First-principles data

MnKO2 (P2_1/m) by r2SCAN+rVV10 -> magnetic moment per atom 0.0 μ_B/atom
Re2Os2IrAl5 (P4mm) by r²SCAN -> magnetic moment per atom 0.0 μ_B/atom
Ti3KCl6 (P-31m) by r2SCANh -> magnetic moment per atom 0.0 μ_B/atom
Mo$_2$ReC$_2$ (I4/mmm, tetragonal) by GGA-PBE -> magnetic moment per atom 0.0 μ_B/atom
KAu2Tl (Fm-3m) by GGA-PBE -> magnetic moment per atom 0.0 μ_B/atom
DyNiO$_3$ (P2$_1$/c, monoclinic) by r2SCAN+U (remark: 4f moments left out) -> magnetic moment per atom 0.2 μ_B/atom
Sn$_4$Se$_3$S (Pm, monoclinic) by HSE06+D3 -> magnetic moment per atom 0.0 μ_B/atom
BeZrN$_2$ (Cm, monoclinic) by GGA-PBE -> magnetic moment per atom 0.0 μ_B/atom
Tl2AgVS4 (Fddd) by r2SCAN+rVV10 -> magnetic moment per atom 0.0 μ_B/atom
LiNiN (Pmc21) by r²SCAN -> magnetic moment per atom 0.0 μ_B/atom
Rb$_2$NaVO$_4$ (I$\bar{4}$, tetragonal) by r²SCAN -> magnetic moment per atom 0.0 μ_B/atom
RuRb2F6 (P-3m1) by GGA-PBE -> magnetic moment per atom 0.2 μ_B/atom
Na$_2$HgSiS$_4$ (I$\bar{4}$, tetragonal) by r²SCAN -> magnetic moment per atom 0.0 μ_B/atom
MgCl$_2$ (Pa$\bar{3}$, cubic) by vdW-DF-cx -> magnetic moment per atom 0.0 μ_B/atom
CoThV$_2$O$_8$ (I$\bar{4}$m2, tetragonal) by r2SCAN+U (remark: the magnetic order is undecided) -> magnetic moment per atom 0.2 μ_B/atom
rhombohedral Sb$_2$Se$_3$ by r²SCAN -> magnetic moment per atom 0.0 μ_B/atom
VS (P6$_3$/mmc, hexagonal) by r²SCAN -> magnetic moment per atom 0.0 μ_B/atom
orthorhombic WP by GGA-PBE -> magnetic moment per atom 0.0 μ_B/atom
AlBO$_3$ (Pbca, orthorhombic) by r2SCAN0 -> magnetic moment per atom 0.0 μ_B/atom
antifluorite Rb$_2$Se by r2SCANh -> magnetic moment per atom 0.0 μ_B/atom
B-Nb$_2$O$_5$ (C2/c, monoclinic) by GGA-PBE -> magnetic moment per atom 0.0 μ_B/atom
half-Heusler HfCoSb by r²SCAN -> magnetic moment per atom 0.0 μ_B/atom
KFeF$_4$ (R$\bar{3}$m, rhombohedral) by r²SCAN -> magnetic moment per atom 0.3 μ_B/atom
ZrSb (P6$_3$/mmc, hexagonal) by GGA-PBE -> magnetic moment per atom 0.0 μ_B/atom